Compound & Case & Theory & Remark & Result \\
\hline
V–Xe pair (neutral atoms, isolated) & lowest-energy state found, zero impact parameter, as a function of c.m. collision energy & scalar-relativistic MP2 & not checked against measurements & distance of closest approach (at 1000 eV) 0.617 Å; distance of closest approach (at 3000 eV) 0.4358 Å \\
Ar–Cd pair (neutral atoms, isolated) & lowest-energy state found, zero impact parameter, as a function of c.m. collision energy & scalar-relativistic r²SCAN & not checked against measurements & distance of closest approach (at 1000 eV) 0.583 Å; distance of closest approach (at 3000 eV) 0.3948 Å \\
an isolated pair of neutral Si and Ag atoms & lowest electronic state found, head-on collision, by centre-of-mass energy & scalar-relativistic Hartree-Fock & not checked against measurements & distance of closest approach (at 1000 eV) 0.536 Å; distance of closest approach (at 3000 eV) 0.3643 Å \\
Si–Ta pair (neutral atoms, isolated) & lowest-energy state found, zero impact parameter, as a function of c.m. collision energy & scalar-relativistic r²SCAN & not checked against measurements; lacks spin-orbit coupling, which matters here & distance of closest approach (at 1 eV) 1.750 Å; distance of closest approach (at 3 eV) 1.676 Å; distance of closest approach (at 10 eV) 1.516 Å; distance of closest approach (at 30 eV) 1.297 Å; distance of closest approach (at 100 eV) 1.034 Å \\
H–B pair (neutral atoms, isolated) & lowest-energy state found, zero impact parameter, as a function of c.m. collision energy & scalar-relativistic Hartree-Fock & not checked against measurements & distance of closest approach (at 1 eV) 0.817 Å; distance of closest approach (at 3 eV) 0.754 Å; distance of closest approach (at 10 eV) 0.626 Å; distance of closest approach (at 30 eV) 0.4626 Å; distance of closest approach (at 100 eV) 0.2692 Å; distance of closest approach (at 300 eV) 0.1338 Å \\
Sr–W pair (neutral atoms, isolated) & lowest-energy state found, zero impact parameter, as a function of c.m. collision energy & scalar-relativistic ωB97M-V & not checked against measurements; lacks spin-orbit coupling, which matters here & distance of closest approach (at 1 eV) 2.289 Å; distance of closest approach (at 3 eV) 2.016 Å; distance of closest approach (at 10 eV) 1.713 Å; distance of closest approach (at 30 eV) 1.468 Å; distance of closest approach (at 100 eV) 1.186 Å \\
an isolated pair of neutral Si and Au atoms & lowest electronic state found, head-on collision, by centre-of-mass energy & scalar-relativistic PBE0 & not checked against measurements & distance of closest approach (at 1000 eV) 0.578 Å; distance of closest approach (at 3000 eV) 0.4042 Å \\
Li–Sc pair (neutral atoms, isolated) & lowest-energy state found, zero impact parameter, as a function of c.m. collision energy & scalar-relativistic LDA & not checked against measurements & distance of closest approach (at 1000 eV) 0.2507 Å; distance of closest approach (at 3000 eV) 0.1352 Å \\
Co–Pb pair (neutral atoms, isolated) & lowest-energy state found, zero impact parameter, as a function of c.m. collision energy & scalar-relativistic Hartree-Fock & not checked against measurements; lacks spin-orbit coupling, which matters here & distance of closest approach (at 3 eV) 2.012 Å; distance of closest approach (at 10 eV) 1.738 Å; distance of closest approach (at 30 eV) 1.456 Å; distance of closest approach (at 100 eV) 1.162 Å; distance of closest approach (at 300 eV) 0.903 Å \\
system of two uncharged Nb atoms in free space & lowest-energy state found, zero impact parameter, as a function of c.m. collision energy & scalar-relativistic MP2 & not checked against measurements & distance of closest approach (at 100 eV) 1.113 Å; distance of closest approach (at 300 eV) 0.902 Å; distance of closest approach (at 1000 eV) 0.661 Å \\
Cl–Sc pair (neutral atoms, isolated) & lowest-energy state found, zero impact parameter, as a function of c.m. collision energy & scalar-relativistic Hartree-Fock & not checked against measurements & distance of closest approach (at 1 eV) 1.763 Å; distance of closest approach (at 3 eV) 1.684 Å; distance of closest approach (at 10 eV) 1.511 Å; distance of closest approach (at 30 eV) 1.269 Å; distance of closest approach (at 100 eV) 0.957 Å; distance of closest approach (at 300 eV) 0.715 Å \\
an isolated pair of neutral Be and Hg atoms & lowest electronic state found, head-on collision, by centre-of-mass energy & scalar-relativistic MP2 & not checked against measurements & distance of closest approach (at 1 eV) 1.979 Å; distance of closest approach (at 3 eV) 1.711 Å; distance of closest approach (at 10 eV) 1.399 Å; distance of closest approach (at 30 eV) 1.114 Å; distance of closest approach (at 100 eV) 0.838 Å; distance of closest approach (at 300 eV) 0.608 Å \\
an isolated pair of neutral Cd and Lu atoms & lowest electronic state found, head-on collision, by centre-of-mass energy & scalar-relativistic r²SCAN & not checked against measurements & distance of closest approach (at 1000 eV) 0.723 Å; distance of closest approach (at 3000 eV) 0.533 Å \\
Co–Rh pair (neutral atoms, isolated) & lowest-energy state found, zero impact parameter, as a function of c.m. collision energy & scalar-relativistic LDA & not checked against measurements & distance of closest approach (at 1 eV) 1.555 Å; distance of closest approach (at 3 eV) 1.504 Å; distance of closest approach (at 10 eV) 1.389 Å; distance of closest approach (at 30 eV) 1.228 Å; distance of closest approach (at 100 eV) 1.011 Å; distance of closest approach (at 300 eV) 0.804 Å \\
P–Ni pair (neutral atoms, isolated) & lowest-energy state found, zero impact parameter, as a function of c.m. collision energy & scalar-relativistic MP2 & not checked against measurements; less sure, as one determinant describes the pair poorly; far from CCSD(T), as second order isn't enough & distance of closest approach (at 1 eV) 1.514 Å; distance of closest approach (at 3 eV) 1.422 Å \\
He–Mn pair (neutral atoms, isolated) & lowest-energy state found, zero impact parameter, as a function of c.m. collision energy & scalar-relativistic LDA & not checked against measurements & distance of closest approach (at 1 eV) 1.640 Å; distance of closest approach (at 3 eV) 1.319 Å; distance of closest approach (at 10 eV) 1.013 Å; distance of closest approach (at 30 eV) 0.779 Å; distance of closest approach (at 100 eV) 0.536 Å; distance of closest approach (at 300 eV) 0.3643 Å \\